{"formula": "Ba", "sg": "Im-3m", "xc": "revTPSS", "electronic density of states near the Fermi level (within about 0.2 eV) [states/eV per atom]": 1.341}